Zn3SSe2 (I-4m2, No. 119), ε_biax = +1.6% in the (001) plane; PET-MAD-S 1.6+D3(BJ) (machine-learned potential); strain-induced change in total energy 2.776 meV/atom; mean in-plane stress (negative in compression) 1.289 GPa
ZnBeS2 (P-4m2, No. 115), -1.5% [001] uniaxial strain; PET-OMat-S (machine-learned potential); strain-induced change in total energy 1.039 meV/atom; uniaxial stress (+ tensile, − compressive) -1.256 GPa
Ga2Al2GeAs2Se (C2, No. 5); AK13 (remark: doubtful); average electron effective mass 0.27 m_e
OsAs4 (C222_1, No. 20); PBEsol (remark: without LO-TO splitting); ω_max(Γ) 304 cm-1
Zn3PdRh2 (P4/mmm, No. 123); HSE06; volume per atom 13.6 Å3/atom
Zn2CaPI3 (Pm, No. 6); PBEsol; frequency of the lowest Γ-point optical mode (negative values denote imaginary frequencies) 26.22 cm-1; mean high-frequency relative permittivity 5.190; directionally averaged long-wavelength refractive index 2.278
In2La4Ca2SO (I4/mmm, No. 139); MACE-MPA-0 (machine-learned potential) (remark: doubtful: the cell and its end members may not have kept one structure); alloy formation enthalpy from the P4/mmm parent compounds CaLa2InO and CaLa2InS 3.001 meV/atom
TiGaSi (Cmcm), at 6 GPa; r²SCAN (remark: without LO-TO splitting); ω_max(Γ) 425 cm-1
CaSiPAs (I212121); r2SCANh; calculated E_g 1.94 eV
Cu2NiCo (I-4m2, No. 119); r²SCAN; electronic DOS in a window of about ±0.2 eV centered on the Fermi energy 0.941 states/eV per atom; mean Fermi velocity ⟨v_F⟩ 2.770 10⁵ m/s; spin polarisation of the electronic states near the Fermi level -67.63 %; max. atomic spin moment m_s 1.945 Bohr magnetons
BiCaO2I (I4mm, No. 107); MACE-MPA-0 (machine-learned potential); E_form -1.98 eV/atom
half-Heusler PtMgSb (F-43m, No. 216); PBEsol+SOC (remark: without LO-TO splitting); ω_max(Γ) 243 cm-1
Cd5ZnMgTe7 (Cm, No. 8); vdW-DF2; volume per atom 37.1 Å3/atom
ZrYF6 (Fm-3m, No. 225); SevenNet-0 (machine-learned potential); volume per atom 20.4 Å3/atom
ZnFeLa2O6 (R-3, No. 148); HSE06; volume per atom 11.6 Å3/atom
In5AlSb6 (P3m1); PET-MAD-S 1.6 (machine-learned potential) (remark: without LO-TO splitting); ω_max(Γ) 308 cm-1